First-principles data

| Formula | Symmetry | Case | measured | Theory | Remark | Result |
|---|---|---|---|---|---|---|
| LiSrAsO4 | P61 | - | - | r²SCAN | - | shear modulus 38 GPa; Young's modulus 96 GPa |
| Li2MgH4 | Cmmm | reaction: emptying_H2 | - | the RPA on a reaction (on r²SCAN's orbitals, with some energies from r²SCAN) | from its rivals | RPA H2 removal energy averaged over the entire H2 content 1.33 eV per molecule |
| PbS2(0001) surface | P-3m1 | - | - | r²SCAN+rVV10 | - | VBM depth below vacuum 6.85 eV |
| Sb3AsTe3 | P21/m | - | - | r²SCAN+rVV10 | - | bulk modulus K 27 GPa |
| Sr2Bi2S5 | P-3m1 | - | - | HSE | - | calculated band gap 1.69 eV |
| orthorhombic CaTiO3 | Pnma | - | band gap 3.4 eV (ceramic, approximate) | HSE | - | calculated band gap 3.95 eV |
| La3SiN(100) surface | Pnma | - | - | r²SCAN | - | surface energy γ 0.71 J m⁻² |
| Th2CN | R-3m | (10-17) surface | - | r²SCAN | - | work function 2.23 eV |
| TbCr4Al8 | I4/mmm | - | - | r²SCAN | - | formation energy from the elements -0.31 eV atom⁻¹ |
| Ba2P7Cl | P21/m | - | - | diffusion Monte Carlo on cohesion (with LDA's fixed nodes) | - | DMC atomization energy per atom 3.85 eV atom⁻¹ |
| Sc3Ag4Al4 | Immm | - | - | r²SCAN | - | net magnetic moment μ 0.00 Bohr magnetons per atom |
| MgGa2Se2S2 | R-3m | - | - | AFQMC on cohesion (with the RPA's size correction) | - | cohesive energy from auxiliary-field quantum Monte Carlo 3.746 eV atom⁻¹; correlation fraction of the cohesive energy (E_coh^corr/E_coh) 38 % |
| Sc3Ni2Zn3 | Cmcm | - | - | r²SCAN | - | density 5.63 g/cm3; ΔE vs. competing phases 78 meV atom⁻¹; atomisation energy per atom 3.61 eV atom⁻¹; density of states at the Fermi level 0.71 per eV per atom |
| ZnBe2Se3 | Cc | - | - | r²SCAN | - | formation energy from the elements -0.90 eV atom⁻¹ |
| Zr3TiFe8 | R3m | - | - | PBEsol+DMFT at 600 K with a fixed double counting, paramagnetic | - | band gap of the paramagnetic state from DMFT 0.0 eV; m*/m_band (DMFT) 2.20; Sommerfeld coefficient γ per formula unit from DMFT 134.2 mJ/(mol K²); largest unscreened (instantaneous) local moment along one axis within DMFT 2.06 Bohr magnetons; largest persistent on-site moment along one axis in the paramagnetic DMFT solution 1.00 Bohr magnetons |
| Sr6ZrO8 | Fm-3m | - | - | r²SCAN+rVV10 | - | density 4.79 g/cm3; ΔE vs. competing phases 30 meV atom⁻¹; atomisation energy per atom 5.91 eV atom⁻¹ |
| LaNbSi | P4/nmm | - | - | GGA-PBEsol | - | density 6.48 g/cm3; ΔE vs. competing phases 51 meV atom⁻¹; density of states at the Fermi level 0.66 per eV per atom |
| Hf3ZrC2(01-12) surface | R-3m | - | - | r²SCAN | - | surface energy γ 1.92 J m⁻² |
| TiVO4 | C2221 | - | - | r²SCAN+U | - | maximum local magnetic moment 0.81 Bohr magnetons; magnetisation μ_0M 0.17 T; energetic preference for ferromagnetism over the lowest-lying alternative ordering 1 meV per magnetic atom |
| BaGdZn2Ge2 | P-3m1 | - | - | r²SCAN | - | calculated band gap 0.00 eV |
| Sc4IrAl3(112) surface | Pmmm | - | - | r²SCAN | - | surface energy γ 1.43 J m⁻² |
| RbGe3As3 | Pnma | - | - | r²SCAN+rVV10 | - | shear modulus 19 GPa; Young's modulus 45 GPa |
| MnSc2O4 | Fd-3m | - | - | HSE | - | net magnetic moment μ 0.00 Bohr magnetons per atom |
| Ca4TeS3 | Pm-3m | - | - | r²SCAN | - | shear modulus 37 GPa; Young's modulus 90 GPa |
| La8SnSb5 | I-4 | - | - | r²SCAN+rVV10 | - | volume per atom 32.6 Å^3/atom |
| TiCoPt | Pmmn | - | - | r²SCAN | - | volume per atom 14.6 Å^3/atom |
| TeSe | P1 | - | - | optB86b-vdW | - | volume per atom 28.9 Å^3/atom |
| Sr5B4SeO14 | P4/mnc | - | - | r²SCAN | - | bulk modulus K 89 GPa |
| Ca2Hf3O8 | C2/m | - | - | r²SCAN | - | density 6.75 g/cm3; ΔE vs. competing phases 62 meV atom⁻¹; atomisation energy per atom 7.16 eV atom⁻¹ |
| Fe3GaAl2(103) surface | Pmmm | - | - | r²SCAN | - | work function 4.45 eV |
| Ta2MnFe3(20-23) surface | P63/mmc | - | - | r²SCAN | - | surface energy γ 2.95 J m⁻² |
| HfMoP(20-21) surface | P-62m | - | - | r²SCAN | - | surface energy γ 2.44 J m⁻² |